When Al1 P3 Rb6 (P21/m, #11) is calculated with r2SCAN+rVV10 shifted to the HSE06 gap, the computed offset of the absorption onset above the band gap is 0.50 eV, the threshold energy for direct absorption of 10 per micrometer is 2.25 eV, the optical absorption coefficient for vertical transitions at a wavelength of 589 nm is 4.8 per μm and the ideal solar conversion efficiency of a 0.5 micron thick PV cell without phonon-assisted absorption is 19.6 %.
We ran r2SCAN+U on Fe2 O9 Ru1 Sr3 (P-3m1, #164) and found that its plasma frequency ω_p is 1.30 eV, its rms electron group velocity at E_F is 3.46 ×10⁵ m/s, its ρ·λ is 107 ×10⁻¹⁶ Ω m², its plasma frequency along the direction where it is lowest is 1.13 eV, its largest principal value of ω_p is 1.38 eV and its product of resistivity and electron mean free path along the most favourable axis is 98.9 ×10⁻¹⁶ Ω m².
We ran r2SCAN+rVV10 on As2 Ba3 P1 (P-62m, #189) and found that its volume is 34.7 Å³/atom.
We ran DFT (r2SCAN) on Ti4Co5Al (P4/mmm) and found that its EFG V_zz (Al) is -1.26 ×10²¹ V/m², its asymmetry parameter η of the Al EFG tensor is 0.00, its size of the Al NMR quadrupolar coupling C_Q is 4.46 MHz and its highest zero-field quadrupole resonance frequency of the Al nuclei is 1.34 MHz.